First-principles data

InGaAl2Sb4 [P3m1] / DFT-r2SCAN / calculated band gap 0.3 eV
Zn2SnSiAs4 [I-42m], +0.8% biaxial strain in the (001) plane / DFT-HSE06 / lattice constant a 5.756 Å / lattice constant c 11.41 Å / density 5.071 g/cm³ / mean distance to the nearest neighbour 2.436 Å / shortest distance from Si to its first shell of neighbours 2.384 Å / longest distance from Si to its first shell of neighbours 2.384 Å
potassium yttrium sulfide KYS2 [#166], -1% biaxial strain in the (11-20) plane / r2SCAN+D3(BJ)-ATM / lowest optical phonon at the zone centre (negative if imaginary) 114.9 cm⁻¹ / mean electronic relative permittivity 4.493 / long-wavelength refractive index (mean over directions) 2.120
Mg3Pb2HgS6 [P3m1], on the lattice of Mg3Cd2HgS6 / PET-OMat-S (machine-learned potential) / lowest optical phonon at the zone centre (negative if imaginary) -30.46 cm⁻¹
BeZnTeSe [Pmc21] / DFT-r2SCAN / volume 23 Å³ per atom
ScBi3Se4Te2 [#8] / DFT (LDA) (remark: doubtful: it includes the strain energy of another functional's geometry) / formation energy -0.6 eV per atom
IrPdCuGa [F-43m], -2% biaxial strain in the (001) plane / DFT-r2SCAN (remark: without LO-TO splitting) / highest zone-center phonon 222 cm⁻¹
Ti4ZnInO2 [P-6m2] / DFT-HSE06 / volume 13 Å³ per atom